We ran ωB97X-D3(BJ) on the gas-phase reaction WF6 + Si(OH)2(OSiH3)2 → W(OSi(OH)(OSiH3)2)F5 + HF (second reactant: a molecular model of a geminal silanol; surface modeled: silica) and found that its activation entropy ΔS‡ at 298 K and 1 bar for the singlet pathway from isolated reactants is -186.3 J/(mol K) and its zero-point energy correction to the activation enthalpy from separated reactants (singlet pathway) is -1.4 kJ mol⁻¹.